{"formula": "SnMgY", "sg": "P-62m, no. 189", "xc": "r2SCAN", "m(Y) [Bohr magnetons]": 0.28, "m(Mg) [Bohr magnetons]": 0.07}
{"formula": "C14H12O4S8", "sg": "P-1, no. 2", "xc": "r2SCAN+rVV10", "occupation n_3p per S atom": 3.8, "occupied S 3p band center relative to the valence band maximum [eV]": -4.58}
{"formula": "Zn3Au2Cu3", "sg": "Pmmm, no. 47", "xc": "r2SCAN", "V/N [A^3/atom]": 13.8}
{"formula": "Sc4Sb3", "sg": "I-43d, no. 220", "xc": "r2SCAN", "volume magnetization μ0M [T]": 0.21, "spin polarization ratio at the Fermi level [%]": 32}
{"formula": "Ga2Ag6La", "sg": "P4/mmm, no. 123", "xc": "r2SCAN", "computed energy band gap [eV]": 0.00}
{"formula": "AgNiMg2", "sg": "P4/mmm, no. 123", "xc": "r2SCAN", "position of the reflectivity dip [nm]": 660, "reflectivity at the dip [%]": 56}
{"formula": "Mn5PbCl12", "sg": "C2/m, no. 12", "xc": "r2SCAN+U+rVV10 shifted to the HSE06 gap", "static refractive index n(0)": 1.86, "ε∞": 3.48, "real part of the complex refractive index at 589 nm": 1.90, "static electronic birefringence": 0.062, "optical anisotropy Δn (589 nm)": 0.067, "Abbe number": 34}
{"formula": "YPd2F8", "sg": "C2/m", "xc": "HSE06", "size of the largest magnetic moment inside any palladium atomic sphere [Bohr magnetons]": 0.31}
{"formula": "CaSb2Te4", "sg": "R-3m, no. 166", "xc": "r2SCAN shifted to the HSE06 gap + SOC", "real part of the refractive index at 589 nm with the electric field perpendicular to c": 4.97, "RI at 589 nm (along c)": 5.27}
{"formula": "In2ScY2", "sg": "P4/mbm, no. 127", "xc": "r2SCAN", "DOS(EF) [per eV per atom]": 0.71}
{"formula": "Heusler SnZrNi2", "xc": "r2SCAN", "occupation n_5p per Sn atom": 3.2, "centroid of the occupied Sn 5p PDOS (EF = 0) [eV]": -3.94}
{"formula": "GaCoLaN", "sg": "P4/nmm, no. 129", "xc": "r2SCAN", "occupation n_4s per Ga atom": 1.1, "centroid of the occupied Ga 4s PDOS (EF = 0) [eV]": -6.86, "occupation n_4p per Ga atom": 2.2, "centroid of the occupied Ga 4p PDOS (EF = 0) [eV]": -3.32, "occupation n_2p per N atom": 4.0, "centroid of the occupied N 2p PDOS (EF = 0) [eV]": -3.53}